{"compound": "wurtzite ZnO", "space_group": "P63mc", "system": "Li on Zn's site, charge -1", "method": "PBEsol (partly with r²SCAN force constants) + T-matrix", "remark": "not checked against measurements; the defect's scattering is probably a little low; a charged defect's resonance can depend on the cell's size", "lowest phonon resonance frequency (sharp or broad resonance) in the scattering phase shifts [THz]": 5.3}